Computed values

formula; space group; method; K0 [GPa]; measured
MnFe3; Cmmm; PET-OMat-S (machine-learned potential); 161; -
AlIn2GaO6; R3; SevenNet-l3i5 (machine-learned potential); 182; -
SnGeSi14; Amm2; PET-MAD-S 1.6 (machine-learned potential); 82; -
Mg5Zn3Se6Te2; P1; PET-OMat-S+D3(BJ) (machine-learned potential); 49; -
MgZnSiGeO6; R3; GGA-PBE; 172; -
magnesium orthogermanate; I-42d; MACE-MPA-0+D3(BJ) (machine-learned potential); 82; Mg2GeO4 (phase not stated): bulk modulus 179 GPa
CaPbTe2; R-3m; GGA-PBEsol; 42; -
InGaAl3Sb5; Cm; PET-MAD-S 1.6 (machine-learned potential); 49; -
TiGe2O6; C2; DFT-LDA; 28; -
ScInAlGaO6; R3; MACE-MPA-0 (machine-learned potential); 167; -
InGaSSe; P-3m1; PBE+D3(BJ); 31; -
cubic zirconium carbide; -; SevenNet-l3i5 (machine-learned potential); 224; bulk modulus 206 GPa (298 K)
ferroelectric lithium tantalate; -; GGA-PBEsol; 131; bulk modulus 126.36 GPa (trigonal, 298 K, Hill average of measured adiabatic single-crystal elastic constants)
TiNbSi4; F222; MACE-MPA-0 (machine-learned potential); 183; -
HfGeSi4N8; Pm; GFN1-xTB (tight binding); 125; -
NiPt3GeSi3; Pm; SevenNet-0 (machine-learned potential); 158; -
NiCuAl2; P4/mmm; MACE-MPA-0 (machine-learned potential); 147; -
TiNbN2; Pmm2; GGA-PBE; 278; -
TaNbSb2O10; P1; MACE-MPA-0 (machine-learned potential); 118; -
MnCrIr6Si8; R3; PET-OMat-S (machine-learned potential); 136; -
Hg5ZnSe3Te3; Cm; Stillinger-Weber (force field); 50; -
ZrTiGe2O8; Immm; rigid-ion Morse (force field); 263; -
titanium nitride; -; GGA-PBEsol; 303; bulk modulus 318 GPa (rock-salt)
Al5InAs2P4; P1; GFN1-xTB (tight binding); 67; -